First-principles data

| compound | system | theory | remark | result |
|---|---|---|---|---|
| organosilicate glass (SiCOH) with CH2 as a quarter of its bridges (modelled as Si32C16O48H32) | one He atom | PBE0-D3(BJ) on r²SCAN+rVV10 geometries | not checked against measurements; the glass is a bond-switching model | overall permeation barrier along the optimal minimum-energy path (MEP) through the glass, referenced to the isolated gas species (5-cell median) 0.19 eV; migration barrier from the lowest-energy site to the highest saddle point on the most favorable path through the glass, median across 5 simulation cells 0.24 eV |
| Si4O5N2 in the amorphous state | one CO molecule | r²SCAN+rVV10 | not checked against measurements; a learned potential made the glass; for the intact gas, which may also react with the glass | overall permeation barrier along the optimal minimum-energy path (MEP) through the glass, referenced to the isolated gas species (5-cell median) 1.54 eV; E_perm incl. ZPE (top of easiest path through the glass vs. free gas, median of 5 cells) 1.60 eV |
| amorphous AlN | one Ne atom, at one cell's bottleneck, in a ring of 4 Al and 4 N atoms, centred 1.68 Å from the nearest atom of the undisturbed glass, closest contact Ne to Al 2.04 Å | r²SCAN on r²SCAN+rVV10 geometries | not checked against measurements; a learned potential made the glass; bonds of the glass change | overall permeation barrier along the optimal minimum-energy path (MEP) through the glass, referenced to the isolated gas species 4.02 eV; activation energy for diffusion, from the most stable site to the top of the easiest path through the glass 2.72 eV |
| hydrogenated amorphous silicon nitride (SiN:H) with 20% H (modelled as Si44N62H26) | one H2 molecule, at one cell's bottleneck, in a ring of 6 Si and 6 N atoms, centred 1.23 Å from the nearest atom of the undisturbed glass, closest contact H to H 1.65 Å | r²SCAN+rVV10 | not checked against measurements; the glass is a bond-switching model | overall permeation barrier along the optimal minimum-energy path (MEP) through the glass, referenced to the isolated gas species 1.55 eV; activation energy for diffusion, from the most stable site to the top of the easiest path through the glass 1.71 eV; permeation-barrier zero-point correction ΔE_ZPE 0.17 eV |
| C96H54 model of a-C:H at 36 at% H | one Kr atom, at one cell's bottleneck, in a ring of 24 C atoms, centred 1.75 Å from the nearest atom of the undisturbed glass, closest contact Kr to H 2.17 Å | r²SCAN on r²SCAN+rVV10 geometries | not checked against measurements; the glass is a bond-switching model | overall permeation barrier along the optimal minimum-energy path (MEP) through the glass, referenced to the isolated gas species 2.51 eV; activation energy for diffusion, from the most stable site to the top of the easiest path through the glass 2.49 eV |
| GeS2 in the amorphous state | one H2 molecule, at one cell's bottleneck, in a ring of 9 Ge and 9 S atoms, centred 2.64 Å from the nearest atom of the undisturbed glass, closest contact H to S 2.81 Å | rev-vdW-DF2 on r²SCAN+rVV10 geometries | not checked against measurements; a learned potential made the glass; one of the path's saddles is unconfirmed, so the barrier may be too low | overall permeation barrier along the optimal minimum-energy path (MEP) through the glass, referenced to the isolated gas species 0.12 eV; activation energy for diffusion, from the most stable site to the top of the easiest path through the glass 0.24 eV |
| amorphous SiBCN with 8% H (modelled as Si28B24N54C8H10) | one H2O molecule, at one cell's bottleneck, centred 2.17 Å from the nearest atom of the undisturbed glass, closest contact O to H 2.06 Å | PBE0-D3(BJ) on r²SCAN+rVV10 geometries | not checked against measurements; the glass is a bond-switching model; for the intact gas, which may also react with the glass; what the saddle joins is unconfirmed; the barrier is only a lower bound for its path | overall permeation barrier along the optimal minimum-energy path (MEP) through the glass, referenced to the isolated gas species 0.29 eV; activation energy for diffusion, from the most stable site to the top of the easiest path through the glass 1.49 eV |
| hydrogen-free silicon oxycarbide glass with 9 atomic percent carbon (simulated as Si42C10O64) | one triplet O2 molecule, at one cell's bottleneck, in a ring of 9 Si and 9 O atoms, centred 2.45 Å from the nearest atom of the undisturbed glass, closest contact O to O 2.53 Å | rev-vdW-DF2 on r²SCAN+rVV10 geometries | not checked against measurements; the glass is a bond-switching model; the search can miss sites where the gas takes an electron or reacts | overall permeation barrier along the optimal minimum-energy path (MEP) through the glass, referenced to the isolated gas species 0.25 eV; activation energy for diffusion, from the most stable site to the top of the easiest path through the glass 0.49 eV |
| amorphous SiOCN with 11 at.% H (Si40O40N18C10H14 model) | one Kr atom, at one cell's bottleneck, in a ring of 9 Si, 6 N and 3 O atoms, centred 1.64 Å from the nearest atom of the undisturbed glass, closest contact Kr to H 2.42 Å | r²SCAN on r²SCAN+rVV10 geometries | not checked against measurements; the glass is a bond-switching model | overall permeation barrier along the optimal minimum-energy path (MEP) through the glass, referenced to the isolated gas species 1.80 eV; activation energy for diffusion, from the most stable site to the top of the easiest path through the glass 1.87 eV |
| densified amorphous SiO2 | one He atom | rev-vdW-DF2 on r²SCAN+rVV10 geometries | not checked against measurements; the glass is a bond-switching model | overall permeation barrier along the optimal minimum-energy path (MEP) through the glass, referenced to the isolated gas species (5-cell median) 0.53 eV; migration barrier from the lowest-energy site to the highest saddle point on the most favorable path through the glass, median across 5 simulation cells 0.57 eV |
| sp²-bonded amorphous BN | one Xe atom | rev-vdW-DF2 on r²SCAN+rVV10 geometries | not checked against measurements; the glass is a bond-switching model | overall permeation barrier along the optimal minimum-energy path (MEP) through the glass, referenced to the isolated gas species (5-cell median) 4.63 eV; migration barrier from the lowest-energy site to the highest saddle point on the most favorable path through the glass, median across 5 simulation cells 4.74 eV |
| hydrogenated amorphous silicon carbonitride (SiCN:H) with 21% H (modelled as Si46N32C26H28) | one CH4 molecule, at one cell's bottleneck, in a ring of 7 Si, 5 C and 2 N atoms, centred 1.33 Å from the nearest atom of the undisturbed glass, closest contact H to H 1.50 Å | r²SCAN+rVV10 | not checked against measurements; the glass is a bond-switching model; bonds of the glass change; for the intact gas, which may also react with the glass | overall permeation barrier along the optimal minimum-energy path (MEP) through the glass, referenced to the isolated gas species 5.00 eV; activation energy for diffusion, from the most stable site to the top of the easiest path through the glass 5.39 eV; permeation-barrier zero-point correction ΔE_ZPE 0.18 eV |
| amorphous hydrogenated silicon carbonitride (a-SiCN:H) containing 39 at.% hydrogen (Si36N22C28H54 model) | one HCl molecule, at one cell's bottleneck, centred 0.97 Å from the nearest atom of the undisturbed glass, closest contact H to H 1.86 Å | rev-vdW-DF2 on r²SCAN+rVV10 geometries | not checked against measurements; the glass is a bond-switching model; for the intact gas, which may also react with the glass; the gas reacts beyond the saddle; one of the path's saddles is unconfirmed, so the barrier may be too low; the top is approximate, as no saddle converged | overall permeation barrier along the optimal minimum-energy path (MEP) through the glass, referenced to the isolated gas species 0.74 eV; activation energy for diffusion, from the most stable site to the top of the easiest path through the glass 1.08 eV |
| amorphous SiO2 (OH/Si = 1/6, modeled as Si36O75H6) | one H2 molecule, at one cell's bottleneck, in a ring of 10 Si and 10 O atoms, centred 1.65 Å from the nearest atom of the undisturbed glass, closest contact H to H 2.01 Å | r²SCAN+rVV10 | not checked against measurements; the glass is a bond-switching model | overall permeation barrier along the optimal minimum-energy path (MEP) through the glass, referenced to the isolated gas species 0.42 eV; activation energy for diffusion, from the most stable site to the top of the easiest path through the glass 0.55 eV; permeation-barrier zero-point correction ΔE_ZPE 0.13 eV |
| Si27C18O45H54 model of organosilicate glass (SiCOH) with a methyl-to-silicon ratio of 2:3 | one NO molecule, at one cell's bottleneck, centred 1.58 Å from the nearest atom of the undisturbed glass, closest contact O to H 2.47 Å | PBE0-D3(BJ) on r²SCAN+rVV10 geometries | not checked against measurements; the glass is a bond-switching model; the search can miss sites where the gas takes an electron or reacts | overall permeation barrier along the optimal minimum-energy path (MEP) through the glass, referenced to the isolated gas species 0.17 eV; activation energy for diffusion, from the most stable site to the top of the easiest path through the glass 0.43 eV |
| organosilicate glass (SiCOH) with one methyl group to each Si (modelled as Si22C22O33H66) | one CH4 molecule, at one cell's bottleneck, centred 1.88 Å from the nearest atom of the undisturbed glass, closest contact H to H 2.06 Å | r²SCAN on r²SCAN+rVV10 geometries | not checked against measurements; the glass is a bond-switching model; what the saddle joins is unconfirmed; the top is approximate, as no saddle converged | overall permeation barrier along the optimal minimum-energy path (MEP) through the glass, referenced to the isolated gas species 0.52 eV; activation energy for diffusion, from the most stable site to the top of the easiest path through the glass 0.56 eV |